Computed values

Task: estimate the r2SCAN meta-GGA result for the Σ3 (111)[1-10] symmetric tilt grain boundary in fcc Cu (pulled along its normal at 0 K with the lateral lattice held, 12-site bicrystal 2.5 Å across at its narrowest with boundaries 12 Å apart, 450 eV cutoff, strain counted from the clean bicrystal's length, tension positive) (remark: not fully relaxed).
Answer: normal stress σ at a strain of 19.5% 16.6 GPa and normal stress σ at a strain of 21% 16.8 GPa